When BaSrZn2Sn2 in P-3m1 is calculated with PET-OMat-S (machine-learned potential), the min. optical phonon freq. at Γ (imag. as negative) is 50.15 cm-1.
We ran HSE06+D3 on HfTi2S6 in R-3 (keeping the HfZr2S6 lattice) and found that its min. optical phonon freq. at Γ (imag. as negative) is 67.34 cm-1.
When AlB2-type ScB2 ((0001) in-plane biaxial strain of -1.6%) is calculated with DFT (LDA), the min. optical phonon freq. at Γ (imag. as negative) is 439.1 cm-1.
When NiCu2Sn2 in P-6m2 is calculated with DFT-PBEsol, the min. optical phonon freq. at Γ (imag. as negative) is 88.05 cm-1.
We ran DFT-r2SCAN on GeSiCSn in Cc (at 10 GPa) and found that its min. optical phonon freq. at Γ (imag. as negative) is 98.65 cm-1.
When MgZnPb2Br8 in C2/m is calculated with r2SCAN+D3(BJ), the min. optical phonon freq. at Γ (imag. as negative) is 30.20 cm-1.
We ran PET-OMat-S+D3(BJ) (machine-learned potential) on InGaTe2 in P3m1 (-2.4% biaxial strain in the (0001) plane) and found that its min. optical phonon freq. at Γ (imag. as negative) is 19.42 cm-1.
We ran DFT-PBEsol on Ba2SnGe in Amm2 (+1.5% biaxial strain in the (001) plane) and found that its min. optical phonon freq. at Γ (imag. as negative) is 62.64 cm-1.
When Sc3Zn2In in P4/mmm is calculated with SevenNet-0 (machine-learned potential), the min. optical phonon freq. at Γ (imag. as negative) is 61.55 cm-1.
We ran optB86b-vdW on Pd2RhAl in P4/mmm and found that its min. optical phonon freq. at Γ (imag. as negative) is 123.7 cm-1.
When Ba2CaO3 in C2/c is calculated with DFT-r2SCAN, the min. optical phonon freq. at Γ (imag. as negative) is 46.94 cm-1, the direction-averaged optical dielectric constant is 3.707 and the long-wavelength refractive index n_∞ averaged over polarisation directions is 1.925.
We ran SG4 on RuPdSi2 in P4/mmm and found that its min. optical phonon freq. at Γ (imag. as negative) is 75.14 cm-1.
We ran DFT-r2SCAN on Ba2AlO3Br in P4/nmm and found that its min. optical phonon freq. at Γ (imag. as negative) is 32.28 cm-1, its direction-averaged optical dielectric constant is 3.651, its long-wavelength refractive index n_∞ averaged over polarisation directions is 1.911 and its birefringence (n_e − n_o) is -0.024.
When Sn6PbSi3 in R3m is calculated with PET-OMAD-S (machine-learned potential), the min. optical phonon freq. at Γ (imag. as negative) is 16.52 cm-1.
We ran PET-OMAD-S (machine-learned potential) on RbTaF3 in Pm-3m ((001) in-plane biaxial strain of -2.25%) and found that its min. optical phonon freq. at Γ (imag. as negative) is 86.47 cm-1.
We ran PET-OMat-S (machine-learned potential) on Y3Ag2Ga in P4/mmm and found that its min. optical phonon freq. at Γ (imag. as negative) is 65.22 cm-1.